First-principles data

NiRu in Pmmn, #59
functional: DFT (r2SCAN)
average nickel spin moment with its induced spin polarisation included: 0.37 μB

β-zirconium(IV) molybdate
functional: DFT (r2SCAN)
polaron mass for electrons: 3.8 m_e